scalar-relativistic ωB97M-V gives an isolated pair of neutral In and Hg atoms (lowest electronic state found, relative to the separate atoms) (remark: not checked against measurements) an E_int at R = 0.4 Å of 8562.3 eV, an E_int at R = 0.45 Å of 5977.4 eV, an E_int at R = 0.5 Å of 4319.2 eV, an E_int at R = 0.6 Å of 2419.3 eV, an E_int at R = 0.7 Å of 1401.0 eV and an E_int at R = 0.8 Å of 834.2 eV.

r²SCAN+rVV10 predicts that Ga(Hf) in CdI2-type HfS2 has a Bader charge on Ga for defect charge state q = +1 of 1.34 e and a Bader charge on Ga for defect charge state q = -1 of 1.40 e.

CCSD(T)//ωB97X-D3(BJ) gives the gas-phase dissociative ionization e⁻ + WO2Me → W(O)Me⁺ + O + 2 e⁻ (remark: not checked against measurements; some of this molecule's thresholds have a large triples correction) a thermochemical onset at 0 K of 14.94 eV.

PBE0-D3(BJ)/SMD//B3LYP-D4 gives acid hydrolysis of the Ga–As bond in the GaAs cluster model Ga(OH)2(H2O)-AsH2 by aqueous H3O⁺ (6 more waters included explicitly, 1 mol dm⁻³ etchant, proceeds by hydrolysis) (remark: this method missed its lab check; the change with temperature is unreliable; the metal has fewer neighbors than in many solids, so may react far more easily than its film; the metal may hold too few waters; ωB97M-V's barriers on metals are below measured ones) a log10 k (Eyring, per bond, k in s⁻¹, 80 °C, 1 M etchant) of 2.3 and a log10 k (Eyring, per bond, k in s⁻¹, 160 °C, 1 M etchant) of 4.1.

r²SCAN on HSE06 geometries gives the V(B)–V(N) complex in cubic BN (charge +2, spin 1, about C3v symmetry, nucleus: B with 4 N at 1.53 to 1.58 Å, 1.53 Å from the atom with the most spin, mean of 3 alike) a spin-up minus spin-down electron count in the atom's Voronoi cell of -0.009 electrons.

r²SCAN gives hydrogen interstitial (H_i) in amorphous In-Ga oxide with In:Ga = 1:2 (q = +1, hydroxyl site: O coordinated by In (2.07 Å), In (2.17 Å), next O 1.87 Å away from H) (remark: a learned potential made the glass; this method's wavenumbers just missed their lab check) an O-H stretching frequency in the harmonic approximation of 3481 1/cm, an O–H bond length of 0.977 Å and a q_Bader(H) of 0.60 e.

r²SCAN predicts that an O atom (bonded to 2 In, 1 Ga and 1 Zn; 3.73 Å from the defect) at interstitial H (charge -1; as a hydroxyl; nearest metals In at 2.5 Å, Ga at 2.6 Å, In at 2.8 Å, In at 2.8 Å and Zn at 2.9 Å) in amorphous InGaZnO4 of low density (5.53 g/cm³) (remark: not checked against measurements; a learned potential made the glass; it may ionize in a larger cell; metals trap two of the electrons, and in HSE06 such forms are almost never as stable as charge +1; without the cell's charged background, about 0.2 eV higher per unit of positive charge; with the core hole its sign may differ) has an initial-state contribution to the O 1s binding energy shift from the average over O atoms in the defect-free film of 0.40 eV and an initial-state ΔBE(O 1s) vs. the same atom without the defect of -0.07 eV.

PW6B95-D3(BJ)//ωB97X-D3(BJ) predicts that the precursor complex for gas-phase conversion of CH3CH2OH and Si(OCH3)(OSiH3)3 into Si(OH)(OSiH3)3 and CH3CH2OCH3 (singlet; second reactant: a molecular model of a methoxy group; surface modeled: silica) (remark: not checked against measurements) has a ΔH_298 with respect to the isolated reactants of -30.9 kJ/mol.

r²SCAN+rVV10 gives a free-standing (111) slab of monoclinic (P21/c) Hf0.5Zr0.5O2 with 5 cation layers (Hf planes alternating with Zr planes, H2O coverage: 4 per 49 Å² cell on each face) (remark: not checked against measurements; sensitive to the arrangement of H) an interplanar spacing of cation planes 1 and 2, indexed from the surface with the higher vacuum energy level of 2.830 Å, an interplanar spacing of cation planes 2 and 3, indexed from the surface with the higher vacuum energy level of 2.830 Å, an interplanar spacing of cation planes 3 and 4, indexed from the surface with the higher vacuum energy level of 2.829 Å and an interplanar spacing of cation planes 4 and 5, indexed from the surface with the higher vacuum energy level of 2.832 Å.

r²SCAN+rVV10 on rescaled rev-vdW-DF2 geometries predicts that the F_Ni defect 2.1 Å beneath the Al/Ni-terminated (110) surface of NiAl (remark: the same calculation in rev-vdW-DF2 missed its lab check on pure metals) has a formation energy of substitutional F on the Ni site, with μ_F from gas-phase HF − ½ H2 and μ_Ni from ferromagnetic bulk Ni of 1.79 eV and a segregation energy E_seg with respect to the same type of site at a depth of 4.2 Å (negative if this site is favoured) of -0.05 eV.

HSE gives Ru_Mo point defect in suspended monolayer 2H-MoSe2 (remark: such sites, shapes and spins missed their lab check) a total magnetic moment (spin only) in charge state +2 of 0.0 μB, a d_min(Ru–Se) in charge state +2 of 2.48 Å, a Ru Bader charge, charge state +2 of 0.24 e, a total magnetic moment (spin only) in charge state +1 of 1 μB, a d_min(Ru–Se) in charge state +1 of 2.44 Å and a Ru Bader charge, charge state +1 of 0.27 e.

LDA gives a 4-layer stack of InSe in AbbA CaaC AbbA BaaB stacking (sites lettered from the bottom, anions in capitals) (remark: not checked against measurements; the LDA lacks long-range dispersion) a binding energy per interface between layers of 10.07 meV/Å^2.